DFT results

* Pb3 S2 Te1 [P-1], Br at the Te position (Br$_\text{Te}$), 1 in 4: DFT-PBEsol substitution energy E$_{sub}$ -0.54 eV
* As1 Cu3 S4 [P-43m], Si at the S position (Si$_\text{S}$), 1 in 16: DFT-PBEsol substitution energy E$_{sub}$ 1.53 eV
* Sb1 Te1 [P-3m1], Li at the Sb position (Li$_\text{Sb}$) (site 2 of 3), 1 in 24: vdW-DF-cx (remark: doubtful: it includes the strain energy of another functional's geometry) substitution energy E$_{sub}$ -1.33 eV
* wolframite-type scandium orthoniobate, Ru at the Sc position (Ru$_\text{Sc}$), 1 in 4: DFT-r2SCAN substitution energy E$_{sub}$ 7.97 eV
* Al3 Ga1 In1 N5 [Cm], Ge at the Al position (Ge$_\text{Al}$) (site 2 of 3), 1 in 9: DFT-HSE06 (remark: doubtful: it includes the strain energy of another functional's geometry) substitution energy E$_{sub}$ 4.24 eV
* S2 Se1 Te2 Zn5 [Cm], I at the S position (I$_\text{S}$) (site 1 of 2), 1 in 6: DFT-PBEsol substitution energy E$_{sub}$ 1.92 eV
* Ca4MgIn3 [R-3m], Ga substituting for In (14-fold site), 1 in 12: DFT-PBEsol substitution energy E$_{sub}$ 0.23 eV
* V3Ni [Pm-3n], Zr substituting for V, 1 in 24: N12 (remark: doubtful: it includes the strain energy of another functional's geometry) substitution energy E$_{sub}$ 0.64 eV
* MgSiO3 post-perovskite [Cmcm], Pt substituting for Si, 1 in 6: DFT-PBEsol (remark: doubtful: two programs disagree under PBEsol) substitution energy E$_{sub}$ 6.53 eV
* Ag1 Cu1 In1 Mg1 [F-43m], Ga at the In position (Ga$_\text{In}$), 1 in 8: DFT-PBEsol (remark: doubtful) substitution energy E$_{sub}$ -0.10 eV
* La5Sn2O12 [C2/m], Al substituting for Sn, 1 in 4: DFT-PBEsol substitution energy E$_{sub}$ -1.23 eV
* C5 Sc8 [C2/m], Hf at the Sc position (Hf$_\text{Sc}$) (site 2 of 3), 1 in 16: DFT-HSE06 substitution energy E$_{sub}$ -0.11 eV